Simulation summary

Task: estimate the LDA result for polar orthorhombic (Pca21) Hf0.5Zr0.5O2 with La on 6.25% of the cation sites, compensating vacancies on 1.56% of the O sites and uncompensated vacancies on 1.56% of the O sites (stress-free, one quasi-random Hf15Zr15La2O62 cell, uniform polarization reversal through the tetragonal structure) (remark: not checked against measurements; an electronic state is unsure).
Answer: polarization reversal barrier 57.9 meV per formula unit and total energy change on polarization reversal with the dopant configuration frozen 46.0 meV per formula unit

Task: estimate the r2SCAN+rVV10 result for beryllium- and hafnium-codoped wurtzite AlN, with 25% and 25% of cation sites occupied, respectively (0 GPa, one Al24Be12Hf12N48 quasirandom supercell, spatially uniform +P to −P switching through P6_3/mmc) (remark: not checked against measurements).
Answer: polarization reversal barrier 142.5 meV per formula unit, total energy change on polarization reversal with the dopant configuration frozen 10.9 meV per formula unit and P_sp (half the switching charge along c) 105.5 μC/cm2